{"compound": "WVSi2", "space_group": "P-6m2", "method": "SCAN", "density of states within about 0.2 eV of the Fermi energy [states/eV per atom]": 0.554, "⟨vF⟩ [10⁵ m/s]": 3.567}
{"compound": "L12 TaCo3", "method": "r2SCAN", "unit cell dimension a [Å]": 3.600, "density [g/cm3]": 12.73, "mean nearest-neighbour distance [Å]": 2.546, "observed": "a = 3.647 Å (α, fcc), density = 12.25 g/cm³ (α, Cu3Au type, X-ray density, metastable phase, X-ray diffraction)"}
{"compound": "LaSc3Se4O4", "space_group": "C2", "method": "HSE06", "remark": "doubtful: the cell and its end members may not have kept one structure", "enthalpy of mixing ΔH_mix from the Cmce end members ScSeO and LaSeO [meV per atom]": 29.02}
{"compound": "MgHgZn2Te4", "space_group": "P3m1", "system": "-2% biaxial strain in the (0001) plane", "method": "PBE0", "remark": "without LO-TO splitting", "highest phonon wavenumber at q = 0 (without LO–TO splitting) [cm-1]": 282}